Zr2GeSiO8 [Cmm2], neutral V_O (site 3 of 4), 24-site supercell, all Δμ = 0 relative to the elemental phases
functional: GGA-PBE
formation energy: 4.33 eV

gamma-Ge3N4 [Fd-3m], neutral N vacancy, 28-atom cell, Ge-rich
functional: DFT-LDA
remark: doubtful: it includes the strain energy of another functional's geometry
formation energy: 2.26 eV

ScSbSeTe2 [R3m], neutral Sb_Te (next to 3 Sb), biaxially strained by -1% in the (0001) plane (ordered-cell indices), supercell of 35 atoms, chemical potentials of the pure elements
functional: GGA-PBEsol
formation energy: 0.14 eV

WSiC2 [P63mc], neutral V_W, 32-site supercell, all Δμ = 0 relative to the elemental phases
functional: MS2
remark: doubtful: it includes the strain energy of another functional's geometry
formation energy: 2.10 eV

BaFe2Al9 [P6/mmm], neutral Fe vacancy, 24-atom cell, from the pure elements
functional: r²SCAN
formation energy: 1.14 eV

TiMoAl4 intermetallic [Amm2], neutral V_Ti, biaxially strained by -1% in the (010) plane (ordered-cell indices), supercell of 36 atoms, chemical potentials of the pure elements
functional: GGA-PBEsol
formation energy: 1.84 eV

ScIn2AlO6 (scandium indium aluminum oxide) [R3], neutral Li_i, 40-site supercell, all Δμ = 0 relative to the elemental phases
functional: GGA-PBEsol
formation energy: 0.06 eV

BiSb3Te6 [Cm], neutral V_Sb (site 1 of 3), 30-site supercell, all Δμ = 0 relative to the elemental phases
functional: MACE-MPA-0 (machine-learned potential)
remark: doubtful: it includes the strain energy of another functional's geometry
formation energy: 0.65 eV

Ga2CS [R3m], neutral Ga_i, 28-site supercell, all Δμ = 0 relative to the elemental phases
functional: PBE+D3(BJ)
remark: doubtful: it includes the strain energy of another functional's geometry
formation energy: 4.24 eV

Ti4TeS3 [P-6m2], neutral V_S (site 1 of 2), 32-site supercell, all Δμ = 0 relative to the elemental phases
functional: GGA-PBE
formation energy: 4.15 eV

BiSbSe3, neutral Bi vacancy in a sheet, 35-atom cell, from the pure elements
functional: r²SCAN
formation energy: 2.81 eV

W2Mo2Se7Te [Cm], neutral Mo_Se (site 1 of 7), 24-site supercell, all Δμ = 0 relative to the elemental phases
functional: r²SCAN+rVV10
formation energy: 5.09 eV

PbTe (lead telluride) [I4/mmm], neutral V_Te, (001) biaxial strain ε = +1%, 32-atom cell, Pb-rich limit
functional: DFT-LDA
remark: doubtful
formation energy: 1.42 eV

Ti2NbAl9 intermetallic [C2/m], neutral V_Ti, 36-site supercell, all Δμ = 0 relative to the elemental phases
functional: GGA-PBEsol
formation energy: 2.50 eV

Ga2Al2P3As [Pmm2], neutral Ga_Al, 32-site supercell, all Δμ = 0 relative to the elemental phases
functional: GGA-PBE
formation energy: 0.38 eV

La2Pt3Pd3 [P-4m2], neutral Pt vacancy (next to 4 La, 4 Pd and 4 Pt), 32-atom cell, from the pure elements
functional: PET-OMat-S (machine-learned potential)
formation energy: 1.03 eV

hexagonal ReB2 [P63/mmc], neutral H interstitial, 24-atom cell, Re-rich
functional: GGA-PBEsol
formation energy: 0.95 eV

alpha-Al2S3 [P61], neutral V_S (site 2 of 3), in the aluminum-rich limit, using a cell of 30 atoms
functional: PBE+D3
remark: doubtful: it includes the strain energy of another functional's geometry
formation energy: 1.23 eV

FeAl6 intermetallic [Cmcm], neutral O_i, in the aluminum-rich limit, using a cell of 28 atoms
functional: WC
remark: doubtful: it includes the strain energy of another functional's geometry
formation energy: -2.26 eV

In5AlSb6 (indium aluminum antimonide) [Pm], neutral V_Sb (site 1 of 6), 24-site supercell, all Δμ = 0 relative to the elemental phases
functional: DFT-LDA
remark: doubtful
formation energy: 2.23 eV

InAl2P3 (indium aluminum phosphide) [Pmm2], neutral V_Al (site 3 of 3), 24-site supercell, all Δμ = 0 relative to the elemental phases
functional: PBEsol+D3(BJ)
remark: doubtful: it includes the strain energy of another functional's geometry
formation energy: 4.80 eV

TiSi3O8 [C2/m], neutral H_i, 36-site supercell, all Δμ = 0 relative to the elemental phases
functional: GGA-PBE
formation energy: 0.93 eV

HfTaNb2N4 (hafnium tantalum niobium nitride) [Pmm2], neutral Nb_Hf, 32-site supercell, all Δμ = 0 relative to the elemental phases
functional: DFT-LDA
remark: doubtful
formation energy: 1.21 eV

zinc-blende InSb [F-43m], neutral Sb-on-In antisite, 32-atom cell, Sb-rich
functional: GGA-PBEsol
remark: doubtful
formation energy: 1.23 eV

HfZrGe2O8 [C2], neutral V_O (site 2 of 2), 24-site supercell, all Δμ = 0 relative to the elemental phases
functional: MACE-MPA-0+D3(BJ) (machine-learned potential)
formation energy: 4.34 eV

Ni6In2BiSb (nickel indium bismuth antimonide) [P2], neutral V_Ni (next to 2 Bi, 3 In, 5 Ni and 1 Sb), 30-site supercell, all Δμ = 0 relative to the elemental phases
functional: GGA-PBEsol
formation energy: 0.57 eV

Ag3In intermetallic [P-3m1], neutral V_Ag (next to 12 Ag), in the silver-rich limit, using a cell of 36 atoms
functional: DFT-LDA
remark: doubtful: it includes the strain energy of another functional's geometry
formation energy: 1.31 eV

CuPt-type InGaAs2, neutral As_In, 28-site supercell, all Δμ = 0 relative to the elemental phases
functional: SevenNet-0 (machine-learned potential)
formation energy: 0.96 eV

Ga6P5As [Pmm2], neutral As-on-P antisite (site 3 of 3), 24-atom cell, from the pure elements
functional: SevenNet-l3i5 (machine-learned potential)
formation energy: 0.14 eV

BaIr2P2 [I4/mmm], neutral P vacancy, 25-atom cell, from the pure elements
functional: GGA-PBEsol
formation energy: 2.25 eV

Cd4Mg2S5Te [P3m1], neutral S interstitial, 48-atom cell, from the pure elements
functional: GGA-PBE
formation energy: 1.33 eV

BiSb3SeTe5 [Cm], neutral V_Te (site 1 of 5), 30-site supercell, all Δμ = 0 relative to the elemental phases
functional: PBE+D3(BJ)
formation energy: 1.55 eV